DFT results

Q: What does r2SCAN+rVV10 give for a Cl atom (bonded to W, and to 2 Rh of the surface; one of 2 alike) of intact adsorbed WCl6 on Rh(111) (clean surface) (at a coverage of 1.01/nm²) (remark: at best metastable, as a reacted form is lower)?
A: The internuclear distance of the chlorine-tungsten bond is 2.57 angstrom, the d_min(Cl_ads–Rh_surf) is 2.35 angstrom, the length of the longest bond from chlorine to surface rhodium is 2.41 angstrom and the Δz above the uppermost heavy atom of the adsorbate-free surface is 2.0 angstrom.